First-principles data

LAK on r2SCAN geometries predicts that an O atom (bonded to 1 In and 2 Ga; 2.98 Å from the defect) at an O vacancy (charge +2; the missing O was bonded to 1 In and 2 Ga; nearest metals Ga at 1.9 Å, Ga at 2.3 Å, In at 2.5 Å, In at 3.0 Å and Ga at 3.2 Å) in amorphous In-Ga-Zn-O (In:Ga:Zn = 2:3:1) (remark: such values missed their lab check; a learned potential made the glass) has a quadrupole coupling C_Q of ¹⁷O of 5.39 MHz. HSE06 on r2SCAN geometries gives an O atom (bonded to 1 Ga and 2 Zn; 3.27 Å from the defect) at interstitial H (charge -1; as H on metal; nearest metals Ga at 1.5 Å, Ga at 3.3 Å, Zn at 3.3 Å, Ga at 3.3 Å and Ga at 3.4 Å) in Ga-Zn-O in the amorphous phase (Ga:Zn at. ratio 2:1) (remark: such values missed their lab check; a learned potential made the glass; usually not the lowest form at this charge; includes a lasting rearrangement of the glass) a quadrupole coupling C_Q of ¹⁷O of 4.95 MHz. r2SCAN meta-GGA gives an O atom (bonded to 1 In and 3 Zn; 3.32 Å from the defect) at interstitial H (charge +1; as a hydroxyl; nearest metals In at 2.4 Å, Zn at 2.4 Å, In at 2.7 Å, Zn at 2.7 Å and In at 2.7 Å) in In-Zn-O in the amorphous phase (In:Zn at. ratio 1:1) (remark: such values missed their lab check; a learned potential made the glass) a quadrupole coupling C_Q of ¹⁷O of 2.11 MHz and a field-gradient asymmetry η of 0.80. HSE06 on r2SCAN geometries gives an O atom (bonded to 1 In and 2 Ga at 1.84 to 2.12 Å) in amorphous In-Ga-Zn oxide (In:Ga:Zn = 1:4:1) (defect-free, quenched sample 5) (remark: such values missed their lab check; a learned potential made the glass) a quadrupole coupling C_Q of ¹⁷O of 5.93 MHz. r2SCAN meta-GGA predicts that an O atom (neighbours Zn at 1.92 Å (which has 4 O), In at 2.16 Å (5 O), Zn at 2.29 Å (5 O), In at 2.30 Å (6 O); 3.09 Å from the defect) at an O vacancy holding one H (charge +1; as H on metal; the missing O was bonded to 1 In, 1 Ga and 2 Zn; nearest metals Ga at 1.8 Å, Zn at 2.2 Å, In at 2.5 Å, Zn at 2.9 Å and Ga at 3.2 Å) in amorphous In-Ga-Zn oxide (In:Ga:Zn = 1:1:2) (remark: such values missed their lab check; a learned potential made the glass) has a quadrupole coupling C_Q of ¹⁷O of -2.39 MHz and a field-gradient asymmetry η of 0.63. r2SCAN meta-GGA gives an O atom (bonded to 4 In at 2.08 to 2.53 Å) in In-Zn-O in the amorphous phase (In:Zn at. ratio 5:1) (pristine, quenched model 6) (remark: such values missed their lab check; a learned potential made the glass) a quadrupole coupling C_Q of ¹⁷O of 3.20 MHz and a field-gradient asymmetry η of 0.10. r2SCAN meta-GGA predicts that an O atom (bonded to 1 In and 2 Ga; 3.84 Å from the defect) at an O vacancy holding one H (charge -1; as H on metal; the missing O was bonded to 1 In and 2 Ga; nearest metals Ga at 1.5 Å, In at 1.6 Å, Ga at 2.3 Å, Ga at 3.3 Å and In at 3.4 Å) in amorphous In-Ga oxide (In:Ga = 1:2) (remark: such values missed their lab check; a learned potential made the glass; metals trap two of the electrons, and in HSE06 such forms are almost never as stable as charge +1) has a quadrupole coupling C_Q of ¹⁷O of 6.40 MHz and a field-gradient asymmetry η of 0.35. HSE06 on r2SCAN geometries predicts that an O atom (bonded to 3 Ga at 1.88 to 1.96 Å) in amorphous In-Ga-Zn-O (In:Ga:Zn = 3:2:1) (pristine, quenched model 6) (remark: such values missed their lab check; a learned potential made the glass) has a quadrupole coupling C_Q of ¹⁷O of 6.22 MHz. HSE06 on r2SCAN geometries predicts that an O atom (bonded to 2 In and 1 Ga; 3.51 Å from the defect) at an O vacancy with one H 3.7 Å away (charge -1; as H on metal; the missing O was bonded to 2 In and 1 Ga; the metals nearest to the vacant site are In at 2.0 Å, In at 2.0 Å, In at 3.4 Å, In at 3.4 Å and In at 3.5 Å) in In-Ga-O in the amorphous phase (In:Ga at. ratio 3:1) (remark: such values missed their lab check; a learned potential made the glass; metals trap two of the electrons, and in HSE06 such forms are almost never as stable as charge +1) has a quadrupole coupling C_Q of ¹⁷O of 5.33 MHz. r2SCAN meta-GGA predicts that an O atom (bonded to 1 Ga and 2 Zn at 1.83 to 2.00 Å) in amorphous In-Ga-Zn oxide (In:Ga:Zn = 2:1:2) (defect-free, quenched sample 5) (remark: such values missed their lab check; a learned potential made the glass) has a quadrupole coupling C_Q of ¹⁷O of 2.19 MHz and a field-gradient asymmetry η of 0.51. HSE06 on r2SCAN geometries gives an O atom (bonded to 3 In and 1 Ga at 1.81 to 2.63 Å) in amorphous In-Ga oxide (In:Ga = 2:1) (defect-free, quenched sample 3) (remark: such values missed their lab check; a learned potential made the glass) a quadrupole coupling C_Q of ¹⁷O of 3.28 MHz. r2SCAN meta-GGA gives an O atom (bonded to 1 Ga and 3 Zn; to 4 Zn without the defect; 3.03 Å from the defect) at an O vacancy (charge +2; the missing O was bonded to 2 Ga and 1 Zn; nearest metals Zn at 2.5 Å, Ga at 2.9 Å, Ga at 2.9 Å, Zn at 2.9 Å and Ga at 3.1 Å) in Ga-Zn-O in the amorphous phase (Ga:Zn at. ratio 1:1) (remark: such values missed their lab check; a learned potential made the glass; includes a lasting rearrangement of the glass) a quadrupole coupling C_Q of ¹⁷O of 3.37 MHz and a field-gradient asymmetry η of 0.32. r2SCAN meta-GGA predicts that an O atom (bonded to 2 In, 1 Ga and 1 Zn; to 1 In, 1 Ga and 1 Zn without the defect; 3.91 Å from the defect) at an O vacancy holding one H (charge -1; as H on metal; the missing O was bonded to 2 In and 1 Zn; nearest metals In at 1.8 Å, In at 1.9 Å, Zn at 2.2 Å, Ga at 3.3 Å and Zn at 3.5 Å) in amorphous InGaZnO4 (cooled at 3 K/ps) (remark: such values missed their lab check; a learned potential made the glass; it may ionize in a larger cell; metals trap two of the electrons, and in HSE06 such forms are almost never as stable as charge +1) has a quadrupole coupling C_Q of ¹⁷O of 2.63 MHz and a field-gradient asymmetry η of 0.68. LAK on r2SCAN geometries gives an O atom (bonded to 3 In and 1 Zn; 1.92 Å from the defect) at interstitial H (charge +1; as a hydroxyl; nearest metals Zn at 2.3 Å, In at 2.5 Å, In at 2.5 Å, In at 2.7 Å and In at 2.8 Å) in amorphous In-Zn oxide (In:Zn = 1:3) (remark: such values missed their lab check; a learned potential made the glass) a quadrupole coupling C_Q of ¹⁷O of 3.40 MHz. HSE06 on r2SCAN geometries gives an O atom (bonded to 3 In and 1 Zn; 3.81 Å from the defect) at an O vacancy holding two H (charge 0; as two H on metals; the missing O was bonded to 4 In; nearest metals In at 1.7 Å, In at 2.4 Å, In at 2.4 Å, In at 2.8 Å and Zn at 3.7 Å) in In-Zn-O in the amorphous phase (In:Zn at. ratio 2:1) (remark: such values missed their lab check; a learned potential made the glass; includes a lasting rearrangement of the glass) a quadrupole coupling C_Q of ¹⁷O of 2.21 MHz. r2SCAN meta-GGA gives an O atom (bonded to 2 Ga and 1 Zn; 3.73 Å from the defect) at an O vacancy holding one H (charge -1; as H on metal; the missing O was bonded to 1 Ga and 3 Zn; nearest metals Ga at 1.7 Å, Zn at 1.9 Å, Zn at 2.1 Å, Zn at 2.3 Å and Ga at 3.5 Å) in amorphous Ga-Zn oxide (Ga:Zn = 1:2) (remark: such values missed their lab check; a learned potential made the glass; metals trap two of the electrons, and in HSE06 such forms are almost never as stable as charge +1) a quadrupole coupling C_Q of ¹⁷O of 5.98 MHz and a field-gradient asymmetry η of 0.44. HSE06 on r2SCAN geometries gives an O atom (bonded to 2 In and 2 Ga; 3.95 Å from the defect) at interstitial H (charge +1; as a hydroxyl; nearest metals Ga at 2.4 Å, In at 2.6 Å, Ga at 2.7 Å, Ga at 2.9 Å and Ga at 3.0 Å) in In-Ga-O in the amorphous phase (In:Ga at. ratio 1:5) (remark: such values missed their lab check; a learned potential made the glass) a quadrupole coupling C_Q of ¹⁷O of 1.78 MHz. HSE06 on r2SCAN geometries gives an O atom (bonded to 2 In and 2 Zn; 2.81 Å from the defect) at interstitial H (charge +1; as a hydroxyl; nearest metals Zn at 2.5 Å, In at 2.6 Å, Zn at 2.7 Å, Ga at 2.9 Å and Zn at 2.9 Å) in amorphous In-Ga-Zn-O (In:Ga:Zn = 2:1:1) (remark: such values missed their lab check; a learned potential made the glass; includes a lasting rearrangement of the glass) a quadrupole coupling C_Q of ¹⁷O of 3.05 MHz. HSE06 on r2SCAN geometries predicts that an O atom (bonded to 1 In and 3 Zn; 2.61 Å from the defect) at interstitial H (charge -1; as H on metal; nearest metals In at 1.8 Å, Zn at 2.4 Å, Zn at 2.5 Å, In at 2.8 Å and Zn at 3.0 Å) in amorphous In-Ga-Zn oxide (In:Ga:Zn = 2:1:3) (remark: such values missed their lab check; a learned potential made the glass; usually not the lowest form at this charge; the sign means little, as η is near 1) has a quadrupole coupling C_Q of ¹⁷O of -1.59 MHz. LAK on r2SCAN geometries gives an O atom (bonded to 4 Zn; 2.38 Å from the defect) at an O vacancy (charge +2; the missing O was bonded to 1 Ga and 3 Zn; nearest metals Zn at 1.8 Å, Zn at 2.1 Å, Zn at 2.3 Å, Ga at 2.5 Å and Zn at 3.2 Å) in Ga-Zn-O in the amorphous phase (Ga:Zn at. ratio 1:5) (remark: such values missed their lab check; a learned potential made the glass) a quadrupole coupling C_Q of ¹⁷O of -1.48 MHz. r2SCAN meta-GGA predicts that an O atom (bonded to 3 Ga; 3.00 Å from the defect) at an O vacancy (charge +2; the missing O was bonded to 3 Ga; nearest metals Ga at 2.3 Å, Ga at 2.3 Å, Ga at 2.5 Å, Ga at 3.1 Å and Ga at 3.1 Å) in a-Ga2O3 (remark: such values missed their lab check; a learned potential made the glass) has a quadrupole coupling C_Q of ¹⁷O of 4.98 MHz and a field-gradient asymmetry η of 0.33. LAK on r2SCAN geometries gives an O atom (bonded to 1 In, 1 Ga and 2 Zn; 3.12 Å from the defect) at an O vacancy holding one H (charge +1; as H on metal; the missing O was bonded to 3 In and 1 Zn; nearest metals In at 2.2 Å, In at 2.5 Å, Zn at 2.5 Å, In at 2.5 Å and In at 3.0 Å) in amorphous In-Ga-Zn-O (In:Ga:Zn = 1:3:6) (remark: such values missed their lab check; a learned potential made the glass) a quadrupole coupling C_Q of ¹⁷O of 1.88 MHz. HSE06 on r2SCAN geometries gives an O atom (bonded to 1 In and 3 Zn; 3.27 Å from the defect) at an O vacancy holding two H (charge +2; as one H on metal and a hydroxyl; the missing O was bonded to 2 In, 1 Ga and 1 Zn; nearest metals Zn at 2.0 Å, In at 2.2 Å, In at 2.3 Å, Ga at 2.5 Å and In at 3.4 Å) in amorphous In-Ga-Zn-O (In:Ga:Zn = 1:2:1) (remark: such values missed their lab check; a learned potential made the glass) a quadrupole coupling C_Q of ¹⁷O of -2.53 MHz. r2SCAN meta-GGA gives an O atom (bonded to 3 In and 1 Zn; 3.13 Å from the defect) at an O vacancy holding one H (charge +1; as H on metal; the missing O was bonded to 2 In and 1 Ga; nearest metals Ga at 2.0 Å, In at 2.3 Å, In at 2.7 Å, Zn at 3.7 Å and Ga at 3.8 Å) in amorphous In-Ga-Zn-O (In:Ga:Zn = 10:1:1) (remark: such values missed their lab check; a learned potential made the glass; the sign means little, as η is near 1) a quadrupole coupling C_Q of ¹⁷O of 2.79 MHz and a field-gradient asymmetry η of 0.94. LAK on r2SCAN geometries gives an O atom (bonded to 3 Ga; 3.98 Å from the defect) at interstitial H (charge -1; as a hydroxyl; nearest metals Zn at 2.5 Å, Ga at 2.5 Å, Zn at 2.6 Å, Ga at 2.8 Å and Ga at 3.0 Å) in amorphous Ga-Zn oxide (Ga:Zn = 5:1) (remark: such values missed their lab check; a learned potential made the glass; metals trap two of the electrons) a quadrupole coupling C_Q of ¹⁷O of 5.05 MHz. r2SCAN meta-GGA predicts that an O atom (of a hydroxyl; neighbours In at 2.20 Å (which has 5 O), In at 2.27 Å (4 O), In at 2.27 Å (6 O); H at 1.028 Å; 1.03 Å from the defect) at interstitial H (charge -1; as a hydroxyl; nearest metals In at 2.5 Å, In at 2.6 Å, In at 2.8 Å, In at 2.9 Å and In at 3.3 Å) in a-In2O3 (remark: such values missed their lab check; a learned potential made the glass; it may ionize in a larger cell; metals trap two of the electrons, and in HSE06 such forms are almost never as stable as charge +1) has a quadrupole coupling C_Q of ¹⁷O of -3.81 MHz and a field-gradient asymmetry η of 0.84. HSE06 on r2SCAN geometries gives an O atom (bonded to 4 Zn; to 1 Ga and 3 Zn without the defect; 2.18 Å from the defect) at an O vacancy holding two H (charge +2; as one H on metal and a hydroxyl; the missing O was bonded to 2 Ga and 2 Zn; nearest metals Zn at 1.5 Å, Ga at 1.9 Å, Zn at 2.2 Å, Ga at 2.3 Å and Ga at 3.3 Å) in amorphous In-Ga-Zn oxide (In:Ga:Zn = 1:3:2) (remark: such values missed their lab check; a learned potential made the glass; the sign means little, as η is near 1) a quadrupole coupling C_Q of ¹⁷O of -4.00 MHz. HSE06 on r2SCAN geometries gives an O atom (bonded to 1 In and 3 Zn; 3.31 Å from the defect) at an O vacancy with one H 2.9 Å away (charge -1; as H on metal; the missing O was bonded to 1 In and 3 Zn; the metals nearest to the vacant site are Zn at 1.5 Å, Zn at 1.6 Å, Zn at 1.9 Å, In at 2.7 Å and In at 2.9 Å) in In-Zn-O in the amorphous phase (In:Zn at. ratio 1:2) (remark: such values missed their lab check; a learned potential made the glass; metals trap two of the electrons, and in HSE06 such forms are almost never as stable as charge +1) a quadrupole coupling C_Q of ¹⁷O of -1.88 MHz. HSE06 on r2SCAN geometries gives an O atom (bonded to 4 In; 3.32 Å from the defect) at an O vacancy with one H 4.0 Å away (charge -1; as H on metal; the missing O was bonded to 2 In and 2 Zn; the metals nearest to the vacant site are Ga at 1.6 Å, In at 1.6 Å, Zn at 2.1 Å, Ga at 3.2 Å and Zn at 3.4 Å) in amorphous In-Ga-Zn-O (In:Ga:Zn = 3:1:1) (remark: such values missed their lab check; a learned potential made the glass; it may ionize in a larger cell; metals trap two of the electrons, and in HSE06 such forms are almost never as stable as charge +1) a quadrupole coupling C_Q of ¹⁷O of -2.26 MHz. r2SCAN meta-GGA predicts that an O atom (bonded to 1 In and 2 Ga; 3.70 Å from the defect) at interstitial H (charge +1; as a hydroxyl; nearest metals Ga at 2.3 Å, Ga at 2.5 Å, In at 2.7 Å, In at 2.8 Å and Ga at 3.3 Å) in In-Ga-O in the amorphous phase (In:Ga at. ratio 1:1) (remark: such values missed their lab check; a learned potential made the glass; includes a lasting rearrangement of the glass) has a quadrupole coupling C_Q of ¹⁷O of 3.88 MHz and a field-gradient asymmetry η of 0.62.